hexagonal BN [P6_3mc], wurtzite structure, in tension along [2-1-10], other stresses relaxed / r2SCAN meta-GGA / ε_trans along [0001] at ε_axial = +1%: 0.0 % / ε_trans along [0001] at ε_axial = +2.5%: -0.1 % / ε_trans along [0001] at ε_axial = +5%: -0.2 % / ε_trans along [0001] at ε_axial = +7.5%: -0.4 % / ε_trans along [0001] at ε_axial = +10%: -0.5 % / ε_trans along [0001] at ε_axial = +12.5%: -0.6 %
bare monoclinic HfO2(-111), band of the rock of CH3 bonded to Si (the highest in wavenumber of 3 such; 2 modes per cell) at the reacting site after the step SiMe2(NMe2)2 → SiMe2(NMe2)* + NMe2*, 1.3 nm² cell / GGA-PBEsol (remark: not checked against measurements; the product may have lower forms; rough, from few k-points) / IIR per cell (in-plane, x + y): 270 km/mol
cyclo[CH(SiH2)CHCHCHCH]* → cyclo[CH(SiH)CHCHCHCH]* + H* on the Si/Ti-terminated C54-TiSi2(131) surface (axes a < b < c) / rev-vdW-DF2 (remark: this method missed its lab check; an adsorbate has partly split) / activation energy from the adsorbed reactant: 0.43 eV
Cl2 oxidation of the Si-Si bond in SiH3-SiH3, a cluster model of silicon, in water, 3 further explicit waters, etchant at 1 mol/L, one-step oxidation / ωB97M-V/SMD//B3LYP-D4 (remark: this method missed its lab check) / ΔG‡(25 °C, largest rise from reactants or any earlier minimum): 98.9 kJ/mol / log10(k_Eyring/s⁻¹) per bond at 25 °C with 1 mol/L etchant: -4.5 / log10 of the dilute-limit bimolecular TST rate constant per bond in M⁻¹ s⁻¹ at 25 °C: -4.5
Sn_4 cluster on 1L-MoSe2, lowest form found, unreacted with the surface / GGA-PBEsol (remark: the same calculation in r2SCAN+rVV10 missed its lab check; a much lower form may have been missed; the heaped form may be barely stable, or a saddle; the flat form isn't level) / average adatom–adatom binding energy per atom of the cluster, isolated-adatom reference (positive = attractive): 1.53 eV / reaction energy for cluster(N) → cluster(N−1) + isolated adatom, all adsorbed: 2.23 eV / fragmentation energy into adsorbed clusters of 2 and 2 atoms: 2.33 eV
initially bare α-MoO3(010), after adsorbing 10.8 HCl per nm², reaction HCl(g) → HCl(surface, split or whole), 1.29 nm² cell / RPBE//r2SCAN+rVV10 (remark: not checked against measurements; a rebuilt layer, which a real surface needn't reach; the slab may be too thin) / average ΔE of reaction over the coverage range from zero to the present coverage: -0.06 eV / average reaction energy from 7.0 per nm² to this coverage: 0.00 eV
Mn substituting for Al at the Σ5 (210)[001] symmetric tilt grain boundary in CsCl-type RuAl, 0.84 solute atoms per nm² / RPBE (remark: not checked against measurements) / segregation energy from the same sort of site in bulk RuAl (negative if bound) at the most stable site: -0.01 eV
CuCl (110), reaction Cu* + Cl* + HCOOH(g) → Cu vacancy + Cu(HCOO)(g) + HCl(g) at a top Cu atom (originally bonded to 3 Cl), 1.60 nm² cell / ωB97M-V//r2SCAN+rVV10 (remark: r2SCAN+rVV10 missed its lab check on which materials etch; the whole slab distorted, so it may not be the real surface) / energy change of the overall reaction per etched atom: 3.40 eV